Calculated properties

Task: estimate the HSE result for interstitial O near the interface of amorphous ZrO2 on amorphous Al2O3 (5.5 Å into the amorphous Al2O3 from interface 1, bonded to 2 Al + 1 O at charge 0, bonded to 4 Al at charge -2) (remark: one site in one model; a metastable level; includes a wider rearrangement of the stack; this method missed its lab check; includes rebonding).
Answer: E − E<sub>V</sub> of amorphous ZrO<sub>2</sub> for the vertical -1 → -2 transition 3.96 eV, reorganization energy in the final charge state, q = -1 → -2 2.19 eV, E − E<sub>V</sub> of amorphous ZrO<sub>2</sub> for the vertical -2 → -1 transition 0.27 eV, reorganization energy in the final charge state, q = -2 → -1 1.51 eV and total mass-weighted displacement, -1/-2 7.0 amu^½ Å